DFT results

At the r2SCAN level, the point defect Al_Sn (site 2 of 3) in orthorhombic Sn4Cu3PdLa2 [#21] (1 of 12 replaced) shows a substitution energy of -0.08 eV. At the TM level, the point defect P_N (next to 3 Hf and 3 Sc) in rhombohedral Hf3Sc5N8 [#166] (1 of 16 replaced) (remark: doubtful: it includes the strain energy of another functional's geometry) shows a substitution energy of 3.56 eV. According to MACE-MPA-0 (machine-learned potential), the point defect Pd_Ge (next to 3 Co and 6 Ti) in trigonal CoTiGe [#157] (1 of 9 replaced) (remark: doubtful) has a substitution energy of 1.44 eV. At the HSE06 level, the point defect Ga_B in c-boron nitride (1 of 27 replaced) shows a substitution energy of 5.08 eV.